Calculated properties

At the HSE06 level, Rb2P5N (space group Fmmm) (remark: doubtful: it includes the strain energy of another functional's geometry) shows an energy of mixing from RbN3 and RbP3 in the I4/mcm structure of 22.47 meV/atom.
According to PBEsol, Rb$_2$P$_3$N$_3$ (space group Fmmm, no. 69) (remark: doubtful: the cell and its end members may not have kept one structure) has an energy of mixing from RbN3 and RbP3 in the I4/mcm structure of 141.9 meV/atom.
At the HSE06 level, Rb$_2$PN$_5$ (space group Fmmm, no. 69) (remark: doubtful: it includes the strain energy of another functional's geometry) shows an energy of mixing from RbN3 and RbP3 in the I4/mcm structure of 115.8 meV/atom.